Simulation summary

DFT-r2SCAN run on Hf2MnSi2(310) surface (P4/mbm, tetragonal) finished: γ_surf = 2.03 J m⁻²
DFT-r2SCAN run on Zr8O2N3(20-1) surface (C2/m, monoclinic) finished: γ_surf = 1.50 J m⁻²
DFT-r2SCAN run on Ca5Ga2As6(010) surface (Pbam, orthorhombic) finished: γ_surf = 0.83 J m⁻²
DFT-r2SCAN run on TaPd5(010) surface (Cmmm, orthorhombic) finished: γ_surf = 1.38 J m⁻²
DFT-r2SCAN run on La3YSc4O12(12-1) surface (Pm, monoclinic) finished: γ_surf = 1.26 J m⁻²
DFT-r2SCAN run on MnNi7(111) surface (P4/mmm, tetragonal) finished: γ_surf = 2.34 J m⁻²
r²SCAN+rVV10 run on AgCuIn2Sn2S8(001) surface (C2221, orthorhombic) finished: γ_surf = 0.55 J m⁻²
DFT-r2SCAN run on chromium metal (Cr) (Pm-3n, cubic), (100) facet, spin-paired calculation finished: γ_surf = 3.67 J m⁻²; vs experiment: Cr (bcc, Im-3m): mean surface energy 2.2 J/m²